melt-quenched amorphous As24Se76 / r²SCAN+rVV10 (remark: a learned potential made the glass) / average BEC of As 1.74 e / average BEC of Se -0.55 e